DFT results

crystal	symmetry	theory	remark	net spin moment [μ_B/atom]
PdPbBr6	No. 84	r²SCAN+rVV10	-	0.00
BeIr2YB2	No. 65	r²SCAN	-	0.00
La2MgAl3	P63/mmc	r²SCAN	-	0.00
Al2PdEr	No. 63	PBE	4f moments left out	0.00
Ga2CsCl7	No. 5	PBE	-	0.00
FeMnB	No. 12	r²SCAN	-	0.00
VTiCrO6	No. 102	PBE	-	0.33
CrKN2H2	No. 166	r²SCAN	-	0.00
MnSe2O5	C2/c	r²SCAN+U	-	0.00
BiTl2NaF6	No. 12	r²SCAN+rVV10	-	0.00
Sr2BaAs2	No. 122	r²SCAN	-	0.00
Bi2Au2AgNa3	No. 12	r²SCAN+rVV10	-	0.00